crystal	system	theory	remark	result
unsupported (100) nanosheet comprising 8 cationic layers of t-HfO2 (P42/nmc)	planes indexed using lattice constants 3.6, 3.6, 5.2 Å, surface oxygen replaced by NH, 1 on each face of the 37 Å² cell	HSE06 on r2SCAN+rVV10 geometries	this method missed its lab check; it may have no barrier to the lower form; sensitive to the arrangement of H; only metastable; the k-mesh can miss a band edge	mean bulk-based ionization potential (IP) of the top and bottom surfaces 7.16 eV
unsupported (001) nanosheet comprising 6 cationic layers of t-Hf0.5Zr0.5O2 (P42/nmc)	indexed using lattice parameters 3.6, 3.6 and 5.2 Å, alternating planes of hafnium and zirconium, uptake of 1 HF per 26 Å² cell on each face	HSE06 on r2SCAN+rVV10 geometries	not checked against measurements; the film left that phase as it relaxed, and what it became depends on the search; sensitive to the arrangement of H; the k-mesh can miss a band edge	ionisation energy I measured to the upper of the slab's two vacuum levels 8.65 eV; ionization energy of the surface with the lower vacuum level 8.50 eV; E_vac − E_CBM at the surface with the higher vacuum level 3.03 eV; electron affinity E_ea of the termination with the lower vacuum energy 2.88 eV
a free-standing (111) film of 6 cation layers cut from monoclinic (P21/c) ZrO2	bare, doped with 2 La for Zr and 1 O vacancy per 49 Å² cell, dopants in the middle layers	one-shot HSE06 on r2SCAN+rVV10 orbitals and geometries	not checked against measurements; the k-mesh can miss a band edge	ionisation energy I measured to the upper of the slab's two vacuum levels 7.84 eV; ionization energy of the surface with the lower vacuum level 7.38 eV; E_vac − E_CBM at the surface with the higher vacuum level 2.89 eV; electron affinity E_ea of the termination with the lower vacuum energy 2.43 eV; calculated E_g (counting any surface states) 5.0 eV
a free-standing (0001) film of 6 cation layers cut from wurtzite (P63mc) ZnO	2×2 cell, with 4 × (NH2⁻ added on the positive face and H⁺ added on the negative face) per 36 Å² cell	r2SCAN+rVV10	the same calculation in HSE06 missed its lab check; some molecules are loosely bound and turn easily; sensitive to the arrangement of H; the k-mesh can miss a band edge	bulk-referenced ionization potential of the positively polarized surface 4.10 eV; IE from the bulk valence band edge (P⁻ face) 4.21 eV